Calculated properties

Formula & Symmetry & Functional & Mean distance from Os to its 12 nearest neighbours [Å] & Mean distance from Co to its 12 nearest neighbours [Å] \\
\hline
Co2Os & C2/c & PBEsol & 2.520 & 2.514 \\